{"compound": "amorphous HfOF2", "system": "reaction Hf(PMe3)* + 4 F* → Hf vacancy + HfF4(PMe3)(g) at a top Hf atom (originally bonded to 6 F), 1.39 nm² cell", "method": "HSE06-D3(BJ)//r2SCAN+rVV10", "remark": "not checked against measurements; one site of one small amorphous model", "desorption energy of the etch product [eV]": 2.90}
{"compound": "non-polar orthorhombic (Pbcn) HfO2 with N on 1.56% of the anion sites and F on 1.56% of the anion sites", "system": "unstrained Hf32O62NF supercell", "method": "DFT-PBEsol", "remark": "not checked against measurements", "shortest edge of the pseudocubic cell [Å]": 4.911, "middle edge of the pseudocubic cell [Å]": 5.204, "longest edge of the pseudocubic cell [Å]": 5.714}
{"compound": "reaction Ta(NH3)Cp(CO)4* → Ta(NH3)Cp(CO)3* + CO* on N-terminated ε-TaN(10-11)", "method": "harmonic transition-state theory on rev-vdW-DF2", "remark": "this method missed its lab check on barriers", "log10 of the forward rate constant in s⁻¹ (200 °C)": 11.2, "log10 of the forward rate constant in s⁻¹ (300 °C)": 11.4, "log10 of the forward rate constant in s⁻¹ (400 °C)": 11.6, "log10 of the backward rate constant in s⁻¹ (300 °C, per site at unit coverages)": -2.7}
{"compound": "β-Si3N4(0001) surface with 6.0 NH2/nm² and 6.0 NH/nm²", "system": "reaction N-H* + Zr(OMe)4 → N-Zr(OMe)3* + MeOH (first ligand exchange), A_cell = 1.50 nm²", "method": "r2SCAN+rVV10", "remark": "this method missed its lab check on barriers; the path ends above the lowest product, and the step's own rise may be far lower", "overall barrier (largest rise from any state to a later one, desorption included) [eV]": 1.42}
{"compound": "amorphous In-Ga-Zn oxide (In:Ga:Zn = 1:1:2)", "system": "O atom (bonded to 1 In, 2 Ga and 1 Zn; 3.52 Å from the defect) at an O vacancy (charge 0; the missing O was bonded to 2 In and 1 Ga; nearest metals Ga at 1.5 Å, In at 1.7 Å, In at 2.2 Å, Ga at 3.3 Å and Ga at 3.5 Å)", "method": "LAK on r2SCAN geometries", "remark": "such values missed their lab check; a learned potential made the glass", "quadrupole coupling C_Q of ¹⁷O [MHz]": 2.93}
{"compound": "bare Al(111)", "system": "ordered monolayer of the carboxylic acid C12H24O2 (R-COOH → RCOO* + ½ H2, R = undecyl), 4.15 molecules per nm², 2 per cell", "method": "r2SCAN+rVV10 on rev-vdW-DF2 geometries", "remark": "not checked against measurements; a thicker slab binds a little more weakly", "reaction energy per molecule (from the uncoated surface and the gas, negative if favourable) [eV]": -2.61}
{"compound": "an extra N atom in amorphous W36Si14N50", "system": "mean over cells, no tunneling", "method": "PBEsol + harmonic transition-state theory on rescaled r2SCAN geometries and vibrations", "remark": "not checked against measurements; an unconverged hop may be higher; one hop may have a higher saddle; leaves out a cell with no converged saddle; exchange with the host's own atoms wasn't searched, and may be easier; for H in metallic glasses such barriers are mostly above the measured ones; a learned potential made the glass; may be off by several orders of magnitude", "log10 of the diffusivity in m²/s (25 °C)": -64.1, "log10 of the diffusivity in m²/s (100 °C)": -52.6, "log10 of the diffusivity in m²/s (400 °C)": -32.1}
{"compound": "amorphous Ga-Zn mixed oxide with a molar Ga-to-Zn ratio of 2:1", "system": "Ga atom (bonded to 4 O; 2.52 Å from the defect) at interstitial H (charge +1; as a hydroxyl; nearest metals Zn at 2.4 Å, Ga at 2.4 Å, Ga at 2.5 Å, Zn at 2.6 Å and Ga at 2.7 Å)", "method": "HSE06 on r2SCAN geometries", "remark": "such values missed their lab check; a learned potential made the glass", "quadrupole coupling C_Q of ⁷¹Ga [MHz]": -11.6}
{"compound": "monoclinic Ga2O3", "system": "S_O, charge +4, on the O site with 3 Ga at 1.84 to 1.94 Å, atom: Ga with 4 O at 1.86 to 2.06 Å and 1 S at 2.39 Å, 2.3 Å from the defect", "method": "PBEsol ΔSCF on r2SCAN geometries", "remark": "such values missed their lab check, which had only other elements; metastable, as the same atoms form a lower defect", "core-level Ga 2p binding-energy shift (relative to the same site in the perfect crystal) [eV]": 1.98, "core-level Ga 2p binding-energy shift (relative to the mean over Ga's sites in the perfect crystal) [eV]": 1.91}
{"compound": "AlCl2F adsorbed on Al-terminated Ni2Al3(10-11)", "method": "rev-vdW-DF2", "zero-point energy change on adsorption [eV]": 0.01, "net Bader charge on the adsorbate [e]": -1.39, "work function change on adsorption (one adsorbate per 1.21 nm²) [eV]": 0.81, "highest harmonic wavenumber of the adsorbate [cm-1]": 527}
{"compound": "Au segregated at the Σ3 (111)[1-10] symmetric tilt grain boundary in fcc Cu", "system": "optimal segregation site, A = 0.66 nm² per solute atom", "method": "DFT (r2SCAN)", "shortest Au-Cu distance from the solute [Å]": 2.59, "Bader charge of the Au solute [e]": -0.58, "Voronoi volume of the Au solute [Å³]": 12.4}
{"compound": "pristine Mo(110)", "system": "C atom (bonded to 2 H and 2 C) of intact adsorbed CpH, θ = 0.89 nm⁻²", "method": "r2SCAN ΔSCF on r2SCAN+rVV10 geometries", "remark": "its lab check passed, but had no case like this", "core-level C 1s binding energy (from the Fermi level, calibrated to one measured line) [eV]": 284.90}
{"compound": "(001)-oriented ferroelectric PbZr0.5Ti0.5O3 film (P4mm) sandwiched between short-circuited nickel-terminated NiAl(001) electrodes", "system": "17 cation planes thick, ending in PbO, ordered alloy, CsCl-type NiAl strained to fit the film, abrupt single-domain model", "method": "HSE06 band edges on the r2SCAN+rVV10 line-up", "remark": "this method missed its lab check", "electron barrier (interface that the polarization points away from) [eV]": 1.77, "electron barrier (interface that the polarization points toward) [eV]": 1.04, "hole barrier (interface that the polarization points away from) [eV]": 1.77, "hole barrier (interface that the polarization points toward) [eV]": 2.49}
{"compound": "Cl-terminated α-cristobalite SiO2(101) (4.9 Cl nm⁻²)", "system": "etch step (*O)2SiCl2 + HCl(g) + H2O(g) → (*O)SiCl3 + *OH + H2O(g) (HCl breaking the Si-O back bond, with H2O as the proton's relay; once the site has reacted with 1 HCl), A_cell = 1.63 nm²", "method": "HSE06-D3(BJ)//r2SCAN+rVV10 with a CCSD(T) cluster correction", "remark": "not checked against measurements; a better way to the gas may need less", "desorption energy of the gaseous product [eV]": 0.49}
{"compound": "cubic Y2O3", "space_group": "Ia-3", "system": "Cl on O's site, net spin 0 μB at charge +1 and 1 μB at charge 0", "method": "DD-r2SCAN + one-dimensional multiphonon theory with HSE06 coupling", "remark": "from an extrapolated curve; near or past the s-wave limit, so it only shows fast capture; such values missed their lab check badly, and real capture can be far faster", "direct multiphonon capture cross-section at 300 K (electron capture at charge +1) [cm²]": 8.7e-13}
{"compound": "hydroxylated anatase TiO2(001) surface (4.7 terminal OH/nm²)", "system": "surface Ti atom (bonded to 5 O, and to N of the adsorbate; 1.5 Å below the adsorbate-free surface's top heavy atom; one of 2 alike) beside the adsorbed product of the step O-H* + Zr(NMe2)4 → O-Zr(NMe2)3* + HNMe2, θ = 0.78 nm⁻²", "method": "r2SCAN on r2SCAN+rVV10 geometries", "remark": "the real surface's full reconstruction is left out; the product may have lower forms; less sure, as electrons probably drifted into a level that the hole pulls down", "Bader charge of Ti (with the core hole, counting its charge) [e]": 2.07}
{"compound": "diffusion of the pair of substitutional W and a vacancy on Al sites along the Σ5 (310)[001] symmetric tilt grain boundary in CsCl-type IrAl", "method": "DFT (r2SCAN)", "remark": "not checked against measurements; not relaxed in its magnetic state", "migration barrier (along [001]) [eV]": 2.45, "migration barrier in the easiest direction minus the bulk's [eV]": -1.60, "migration barrier in the easiest direction minus the bulk's, plus the segregation energy [eV]": -3.10}
{"compound": "ZrO2 (polar orthorhombic Pca2₁) doped with Tm on 6.25% of the cation sublattice and charge-balanced by vacancies on 1.56% of O sites", "system": "stress-free, one Zr30Tm2O63 SQS, monodomain, 1 = long axis, 3 = polarization direction with fluorite as the nonpolar reference", "method": "DFT (LDA)", "remark": "not checked against measurements", "elastic constant C44 [GPa]": 80, "elastic constant C55 [GPa]": 81, "elastic constant C66 [GPa]": 115}
{"compound": "interstitially incorporated B in amorphous W50Si20N30", "system": "relaxed from the largest voids, site-averaged", "method": "DFT (r2SCAN)", "remark": "not checked against measurements; a learned potential made the glass; the glass settled further at some sites", "solution energy (against bulk B) [eV]": 0.09}
{"compound": "zinc-blende ZnS(110), with one H2S for each top Zn, a third of them split into SH and H", "system": "band of the bend of SH bonded to Hf and Zn (the 3rd highest in wavenumber of 4 such; one mode per cell) at the reacting site after the step S-H* + HfCl4 → S-HfCl3* + HCl, 1.2 nm² cell", "method": "rev-vdW-DF2", "remark": "not checked against measurements; the product may have lower forms", "infrared intensity (per cell, field normal to the surface) [km/mol]": 0.2}
{"compound": "gas-phase protolysis W((CH3)3CN)2(N(CH3)2)2 + N2H4 → W((CH3)3CN)2(N(CH3)2)(NH2NH) + HN(CH3)2", "method": "ωB97X-D3(BJ)", "W-N distance (new bond in the first product) [Å]": 1.97, "W-N Mayer bond order (new bond in the first product)": 1.19, "Hirshfeld charge on the W in the first product [e]": 0.64, "H-N distance (new bond in the second product) [Å]": 1.01, "H-N Mayer bond order (new bond in the second product)": 0.98}
{"compound": "a CuInP2S6-type monolayer of CuGaP2S6 in its polar form", "system": "the polar form is taken with its dipole pointing up, in an applied vertical field D/ε0, positive upward, atoms held fixed, steps are vacuum above minus below, without the applied field's own drop", "method": "HSE06 on r2SCAN+rVV10 geometries", "remark": "not checked against measurements", "electrostatic potential step at -2 V/nm [mV]": -519.3, "electrostatic potential step at 0 V/nm [mV]": 479.2, "electrostatic potential step at 2 V/nm [mV]": 1477.1}
{"compound": "bare Si(100), with buckled dimers (p(2×2))", "system": "band of the Si-Cl stretch of Cl bonded to Si (one mode per cell) at the reacting site after the step HfCl4 → HfCl3* + Cl*, 1.2 nm² cell", "method": "DFT-PBEsol", "remark": "the product may have lower forms", "mean length of the stretching bonds [Å]": 2.078}
{"compound": "diamond(111) with H covering the rest of the surface", "system": "reaction F* + H* → HF(g) (recombinative desorption) at two neighbouring top atoms (C-F and C-H), A_cell = 0.88 nm²", "method": "HSE06-D3(BJ)//r2SCAN+rVV10", "remark": "its k-points omit Γ, so the gap may be too wide", "computed gap of the thin slab with its surface states (before the step) [eV]": 3.78, "highest occupied level of the slab (before the step, relative to vacuum) [eV]": -4.77, "lowest unoccupied level of the slab (before the step, relative to vacuum) [eV]": -0.98}
{"compound": "diffusion of the pair of substitutional S and a vacancy on Co sites along the coincidence interface of Si-terminated CoSi2(111) with β-Si3N4(0001)", "system": "matched at 4:1 surface cells, rotated by 0°, Si3N4 strained by -1.2% and -1.2%", "method": "RPBE", "remark": "the same calculation in r2SCAN missed its lab check; an idealized interface; may depend on the cell's width; depends on the coverage, as the cell is narrow", "segregation energy from the same defect in bulk CoSi2 (negative if bound) [eV]": -0.74}
{"compound": "Ru(CO)4(a) → Ru(CO)3(a) + CO(a) on Ru(0001) precovered with 7.9 × 10¹⁴ NH/cm²", "system": "slab cell with a surface area of 1.02 nm²", "method": "harmonic transition-state theory on optB88-vdW//rev-vdW-DF2", "remark": "the same calculation in rev-vdW-DF2 missed its lab check on clean surfaces' barriers; the layer rearranges into a higher form than its reference, and a lower one may exist; may be too fast, as any rise to the separated fragments isn't counted", "log10 of the reaction probability per collision from the gas (300 °C, if the layer doesn't block it)": 0.0}
{"compound": "monoclinic ZrO2", "space_group": "P21/c", "system": "Al on Zr's site next to Ta on Zr's site, charge +1, spin 1/2, about C1 symmetry, nucleus: O with 3 Zr at 2.04 to 2.18 Å, 2.98 Å from the atom with the most spin", "method": "hybrid DFT (HSE06)", "remark": "a lower, rearranged state exists", "principal ¹⁷O hyperfine value (smallest in size) [MHz]": 0.28, "principal ¹⁷O hyperfine value (middle in size) [MHz]": 0.53, "principal ¹⁷O hyperfine value (largest in size) [MHz]": -9.72, "core-polarization part of the isotropic ¹⁷O hyperfine coupling [MHz]": 2.70}
{"compound": "bare TiN(100)", "system": "surface Ti atom (bonded to 5 N, and to O of the adsorbate; 0.1 Å below the adsorbate-free surface's top heavy atom; one of 2 alike) beside intact adsorbed RuCpEt(CO)2, coverage 0.86 per nm²", "method": "RPBE ΔSCF on r2SCAN+rVV10 geometries", "remark": "its lab check passed, but had no case like this", "core-level Ti 2p3/2 binding-energy shift (relative to the substrate's own line) [eV]": 0.19}
{"compound": "Pb at the Cu(111)/β-Si3N4(0001) coincidence interface", "system": "substituting on the most compressed Cu site, one solute atom per 0.50 nm², matched at 9:1 surface cells, rotated by 0°, Si3N4 strained by -0.3% and -0.3%", "method": "DFT (r2SCAN)", "remark": "not checked against measurements; an idealized interface, with no sites tried inside the Si3N4", "segregation energy from a substitutional site in bulk Cu (negative if bound) [eV]": 0.09}
{"compound": "reaction 2 WOF4(g) + 3/4 Si2H6(g) → W(s) + WO2F2(g) + 3/2 SiF4(g) + 9/4 H2(g)", "method": "ωB97M(2) with measured sublimation enthalpies", "remark": "the same calculation in ωB97M-V missed its lab check", "reaction enthalpy at 298 K [eV]": -5.15}
{"compound": "an extra Ni atom in hydrogenated amorphous silicon, with 10% H", "system": "charge 0, mean over cells", "method": "DFT (r2SCAN)", "remark": "a learned potential made the glass; a saddle is unconfirmed", "net spin moment (at the transition state of migration) [μB]": 0.0, "distance from Ni to its nearest atom (at the transition state of migration) [Å]": 2.22, "strain energy of the glass (at the transition state of migration) [eV]": -0.07}
{"compound": "amorphous Ga-Zn oxide (Ga:Zn = 1:1)", "system": "O atom (neighbours Ga at 1.82 Å (which has 4 O), Ga at 1.84 Å (4 O), Zn at 2.08 Å (4 O); 2.6 Å from the defect) at an O vacancy with one H 2.5 Å away (charge -1; as H on metal; the missing O was bonded to 1 Ga and 2 Zn; the metals nearest to the vacant site are Ga at 1.6 Å, Zn at 1.7 Å, Zn at 2.2 Å, Ga at 2.9 Å and Ga at 3.3 Å)", "method": "LAK on r2SCAN geometries", "remark": "such values missed their lab check; a learned potential made the glass; metals trap two of the electrons", "quadrupole coupling C_Q of ¹⁷O [MHz]": 5.32, "field-gradient asymmetry η": 0.15}